At the DFT-HSE06 level, BaOPbSb2Sr2 (I4mm) (remark: doubtful: the cell and its end members may not have kept one structure) shows an energy relative to the composition-weighted average of BaSr3Sb2O and BaPb3Sb2O in their I4mm forms of -34.76 meV/atom.